Calculated properties

rev-vdW-DF2 gives the step in which adsorbed CoH(PF$_3$)$_4$ and adsorbed H react to give adsorbed Co(PF$_3$)$_4$ and adsorbed H$_2$ on Co/Si-terminated CoSi$_2$(110) a Co-H distance in the transition state (breaking bond) of 2.30 Å, a H-H distance in the transition state (forming bond) of 0.91 Å, a magnitude of the transition state's imaginary frequency (rigid slab) of 186 cm-1, a net Bader charge on the adsorbate in the transition state of -0.57 e and a zero-point correction to the forward barrier of -0.09 eV.